According to HSE06, the (10-10) Sc<sub>2</sub>InN<sub>3</sub> surface (P-3m1) (film 11.3 angstroms in thickness) has an electron affinity of 3.29 eV.

According to WC, the (110) Mg<sub>3</sub>Zn<sub>2</sub>O<sub>5</sub> surface (I4/mmm) (film 8.5 angstroms in thickness) has an electron affinity of 2.56 eV.

When In2O3 (Ia-3) is measured, the electron affinity is 4.5 eV. At the PBEsol level, the (0001) rhombohedral diindium trioxide surface (film 4.9 angstroms in thickness) shows an electron affinity of 4.41 eV.

At the HSE06@PBE level, the (11-20) In<sub>2</sub>GaAlN<sub>4</sub> surface (P3m1) (film 8.4 angstroms in thickness) shows an electron affinity of 4.47 eV.

According to HSE06, a S atom occupying a Te lattice site (S<sub>Te</sub>) (next to 2 Hf and 1 Te) in a sheet of hafnium pentatelluride (5% S doping) (remark: doubtful: the k-points may have missed a band edge, or a crossing of bands) has an electron affinity of 4.40 eV.

At the PBEsol level, a free-standing 2D crystal of SnGeSeO<sub>3</sub> shows an electron affinity of 4.68 eV.

At the PBEsol level, a free-standing 2D crystal of GeBi<sub>2</sub>S<sub>2</sub>Te<sub>2</sub> (remark: doubtful) shows an electron affinity of 5.19 eV.

At the PBE level, the (110) surface of SnSiO4 (C2221) (5.3 Å film) shows an electron affinity of 5.61 eV.

At the r2SCAN level, the (110) Sr<sub>2</sub>HfSiO<sub>6</sub> surface (Fm-3m) (film 5.5 angstroms in thickness) shows an electron affinity of 2.84 eV.

Experimentally, SiO2 (amorphous) has an electron affinity of 0.9 eV (300 K, approximate). At the HSE06@PBE level, the (001) surface of stishovite (SiO2) (P42/mnm) (4.0 Å film) shows an electron affinity of 4.48 eV.

According to PBEsol, the (100) ferroelectric sodium nitrite surface (film 8.9 angstroms in thickness) has an electron affinity of 3.25 eV.

At the r2SCAN level, the (111) fluorite-type strontium difluoride surface (film 6.6 angstroms in thickness) shows an electron affinity of 0.90 eV.